La2MgCBi (space group P4/mmm) by r²SCAN+rVV10 => wavelength of the dip in reflectivity 740 nm, dip reflectivity R_dip 35 %